Sc<sub>8</sub>Si<sub>5</sub>C in I-4, No. 82 by r²SCAN → crystal density 3.257 g/cc, nearest-neighbor distance averaged over all atoms 2.548 angstrom, unit cell dimension a 7.954 angstrom, unit-cell edge length c 8.253 angstrom, C–neighbour distance averaged over the 4 closest atoms 2.361 angstrom, Si–neighbour distance averaged over the 4 closest atoms 2.684 angstrom